crystal; case; method; remark; segregation energy from its most stable site in bulk CoSi2 (negative if bound) [eV]
O interstitial at the 61.9° Σ17 (1 -5 5)/(-7 -1 1) asymmetric GB of CaF2-type CoSi2; site at rank 70 of 77 in descending stability according to a machine-learned interatomic potential, solute atoms per area 0.99 nm⁻²; r2SCAN; "not checked against measurements; may depend on the cell's size"; 0.77